DFT results

Q: What does evGW0@PBEsol give for Ca3SbBr3 in Pm-3m?
A: The calculated band gap is 3.58 eV.

Task: estimate the r2SCAN+rVV10 result for Ag5InSb in P4/mmm.
Answer: calculated band gap 0.00 eV

Task: estimate the DFT-r2SCAN result for Zn2OS in I-42d (-3.6% biaxial strain in the (100) plane).
Answer: calculated band gap 1.73 eV
As measured, ZnO0.5S0.5 (alloy) has a band gap of 2.6 eV (film).

Q: What does DFT-r2SCAN give for Ti3ZnC2 in P6_3/mmc?
A: The calculated band gap is 0.00 eV.